First-principles data

aqueous [MoO₃(O₂)]²⁻ ion, roughly trigonal bipyramidal, singlet, ligand bound by 2 O; ligand, in any protonation state: peroxide by B3LYP-D4/C-PCM with no outer waters => shortest bond length from Mo to the ligand's O 1.979 Å, longest bond length from Mo to the ligand's O 2.038 Å, shortest bond length from Mo to oxo 1.753 Å, longest bond length from Mo to oxo 1.771 Å